Calculated properties

ωB97M-V/SMD//B3LYP-D4 predicts that the second intermediate in the aqueous cleavage of the Si-Si bond of SiF3-Si(OH)3 (a cluster model of silicon) by HF (3 further explicit waters, etchant at 1 mol/L, associative path; at this point: with the bond broken and a new group on the center) has an IAO charge on the central Si atom of 2.06 e, an intrinsic atomic orbital (IAO) charge of the departing silicon of 0.89 e and a Wiberg bond order (WBO) of the new silicon–oxygen bond of 0.69.

ωB97M-V/SMD//B3LYP-D4 gives the third transition state in the aqueous cleavage of the Si-Si bond of SiH2(OH)-SiH3 (a cluster model of silicon) by water (helped by NH3) (3 further explicit waters, etchant at 1 mol/L, associative path; at this point: H transfer) an IAO charge on the central Si atom of 1.34 e and an intrinsic atomic orbital (IAO) charge of the departing silicon of -0.05 e.

ωB97M-V/SMD//B3LYP-D4 gives the second intermediate in the aqueous cleavage of the Si-Ge bond of Si(OH)2-Ge on an edge of a ten-atom cage cut from silicon and capped with H, as on a (100) face, with Si elsewhere (a cluster model of SiGe) by water (3 further explicit waters, in pure water, associative path; at this point: with the bond broken and a new group on the center) an IAO charge on the central Si atom of 1.57 e and an intrinsic atomic orbital (IAO) charge of the departing germanium of -0.47 e.

ωB97M-V/SMD//B3LYP-D4 gives the third transition state in the aqueous cleavage of the Si-Ge bond of SiH(GeH3)2-GeH3 (a cluster model of SiGe) by HF2⁻ with NH4⁺ (3 further explicit waters, etchant at 1 mol/L, its parts already together, associative path; at this point: H transfer) an IAO charge on the central Si atom of 0.79 e and an intrinsic atomic orbital (IAO) charge of the departing germanium of -0.18 e.

ωB97M-V/SMD//B3LYP-D4 predicts that intermediate 2 of the OH⁻-induced Si-Si bond cleavage of Si(SiH3)2(OH)-SiH3, a cluster model of silicon, in water (4 further explicit waters, etchant at 1 mol/L, associative path; at this point: with the bond broken and a new group on the center) has an IAO charge on the central Si atom of 1.04 e and an intrinsic atomic orbital (IAO) charge of the departing silicon of -0.23 e.

ωB97M-V/SMD//B3LYP-D4 predicts that the second intermediate in the aqueous cleavage of the Si-Si bond of Si(OH)3-SiF3 (a cluster model of silicon) by water (3 further explicit waters, in pure water, associative path; at this point: with the bond broken and a new group on the center) has an IAO charge on the central Si atom of 1.95 e and an intrinsic atomic orbital (IAO) charge of the departing silicon of 1.05 e.

ωB97M-V/SMD//B3LYP-D4 gives the fifth transition state in the aqueous cleavage of the Si-H bond of SiH2(NH2)-H (a cluster model of hydrogen-rich nitride or polysilazane) by F⁻ (3 further explicit waters, etchant at 1 mol/L, associative path; at this point: 2 H transfers) an IAO charge on the central Si atom of 1.39 e and an intrinsic atomic orbital (IAO) charge of the departing hydrogen of -0.48 e.

ωB97M-V/SMD//B3LYP-D4 gives the second intermediate in the aqueous cleavage of the Si-Si bond of SiH3-SiH3 (a cluster model of silicon) by NH2O⁻ (3 further explicit waters, etchant at 1 mol/L, associative path; at this point: with the bond broken and a new group on the center) an IAO charge on the central Si atom of 0.98 e and an intrinsic atomic orbital (IAO) charge of the departing silicon of -0.32 e.

ωB97M-V/SMD//B3LYP-D4 predicts that the fourth transition state in the aqueous cleavage of the Si-Sb bond of SiF3-SbH2 (a cluster model of antimony-doped silicon) by HF2⁻ (3 further explicit waters, etchant at 1 mol/L, associative path; at this point: H transfer) has an IAO charge on the central Si atom of 2.10 e and an intrinsic atomic orbital (IAO) charge of the departing antimony of -0.30 e.

ωB97M-V/SMD//B3LYP-D4 gives the third transition state in the aqueous cleavage of the Si-Si bond of SiF3-SiH2OH (a cluster model of silicon) by F⁻ (3 further explicit waters, etchant at 1 mol/L, associative path; at this point: 4 H transfers) an IAO charge on the central Si atom of 2.08 e and an intrinsic atomic orbital (IAO) charge of the departing silicon of 0.20 e.